Within ωB97X-D3(BJ), gaseous PdCpH (name: (cyclopentadienyl)hydridopalladium) is found to have a Pd Hirshfeld charge of 0.50 e, a Hirshfeld charge of the cyclopentadienyl ligand of -0.35 e and a Hirshfeld charge on the terminal H atom bonded to the central Pd of -0.15 e.